Simulation summary

| crystal | symmetry | system | theory | electronic dielectric constant supplied to AMSET |
|---|---|---|---|---|
| Ag1 Ga1 Te4 Zn2 | I-42m | temperature: 600, bands: hse06, carriers: holes, doping: 19 | perturbation theory (r2SCAN) | 8.8 |
| ordered Sn0.5Ge0.5Te | R3m | temperature: 600, bands: hse06, carriers: electrons, doping: 19 | perturbation theory (r2SCAN) | 17.4 |
| Li1 Mo1 O2 | P-1 | temperature: 900, bands: hse06, carriers: electrons, doping: 19 | perturbation theory (r2SCAN) | 9.2 |
| ordered Mg0.75Cd0.25Sb2 | C222 | temperature: 600, bands: hse06, carriers: electrons, doping: 19 | perturbation theory (r2SCAN) | 14.4 |
| Cu2 Mo1 O4 | P2/c | temperature: 900, bands: hse06, carriers: holes, doping: 19 | perturbation theory (r2SCAN+U) | 7.6 |
| Cu1 Sb1 Se1 Te1 | Pnma | temperature: 600, bands: hse06, carriers: electrons, doping: 19 | perturbation theory (r2SCAN) | 20.5 |
| Cu6HfTaTe7I | R3m | temperature: 300, bands: hse06, carriers: electrons, doping: 19 | perturbation theory (r2SCAN) | 7.8 |
| Ga2 In1 Ru1 | Pmn2_1 | temperature: 300, bands: hse06, carriers: holes, doping: 19 | perturbation theory (r2SCAN) | 19.0 |
| Hg2 Mo1 S2 Se6 W3 | R-3m | - | perturbation theory (r2SCAN) | 13.0 |
| ordered In0.25Ga0.75N | Cm | - | perturbation theory (r2SCAN) | 6.0 |
| CuSbTe2 (copper antimony ditelluride) | Pnma | temperature: 300, bands: hse06, carriers: holes, doping: 19 | perturbation theory (r2SCAN) | 19.5 |
| Cu2CdSiTeSe3 | Cm | - | perturbation theory (r2SCAN) | 9.1 |
| rhombohedral dibismuth tritelluride | R-3m | - | perturbation theory (r2SCAN) | 24.0 |
| Hg2 In1 Li1 Te4 | I-4 | temperature: 600, bands: hse06, carriers: holes, doping: 19 | perturbation theory (r2SCAN) | 9.1 |
| In2Se3 | R3m | temperature: 600, bands: hse06, carriers: holes, doping: 19 | perturbation theory (r2SCAN) | 7.3 |
| Ag2AuGe5P6 | I-42m | temperature: 900, bands: hse06, carriers: electrons, doping: 19 | perturbation theory (r2SCAN) | 17.4 |
| Sc1 Se1 Te3 Y1 | P-1 | temperature: 600, bands: hse06, carriers: electrons, doping: 19 | perturbation theory (r2SCAN) | 15.8 |
| Cu7 Na1 Se8 Ti2 | P-4m2 | temperature: 300, bands: hse06, carriers: electrons, doping: 19 | perturbation theory (r2SCAN) | 7.8 |
| S1 Se8 | P2/c | temperature: 600, bands: hse06, carriers: electrons, doping: 19 | perturbation theory (r2SCAN) | 8.5 |
| S1 Se2 | C2 | temperature: 900, bands: hse06, carriers: electrons, doping: 19 | perturbation theory (r2SCAN) | 6.6 |
| Ge1 Sn2 Te3 | P3m1 | temperature: 600, bands: hse06, carriers: electrons, doping: 19 | perturbation theory (r2SCAN) | 34.4 |
| Mg1 Na2 Si1 | F-43m | - | perturbation theory (r2SCAN) | 14.4 |
| Sc1 Se2 Tl1 | R-3m | temperature: 300, bands: hse06, carriers: electrons, doping: 19 | perturbation theory (r2SCAN) | 8.9 |
| AlSb (aluminium antimonide) | F-43m | - | perturbation theory (r2SCAN) | 10.2 |